HfCd2 (space group P63/mmc), -2% biaxial strain in the (0001) plane by PET-MAD-S 1.6 (machine-learned potential) -> E_strain 12.05 meV per atom, direction-averaged in-plane stress σ_ip (positive for tension) -4.867 GPa
Te₂MoO₉ (space group Cmmm) by SevenNet-l3i5 (machine-learned potential) -> compression modulus 133 GPa
zincite (zinc monoxide) by PBE0@PBE -> calculated minimum vertical band gap 3.273 eV [measured: band gap 3.2 eV (300 K)]
Al₄P₃As (space group Cm) by PBE -> mass per unit volume 2.663 g/cm3, nearest-neighbor distance averaged over all atoms 2.393 Å, cell length a 13.04 Å, unit cell dimension b 3.934 Å, c lattice constant 6.809 Å, conventional unit-cell parameter β 100.0 °